Q: What does r²SCAN+rVV10 give for Se-substituted polar orthorhombic ZrO2 (Pca2_1) with Se on 3.12% of the anion sites (no external stress, supercell composition Zr32O62Se2)?
A: The average dynamical charge of Zr, Born (transverse) is 5.38 e, the average dynamical charge of O, Born (transverse) is -2.72 e and the average dynamical charge of Se, Born (transverse) is -1.83 e.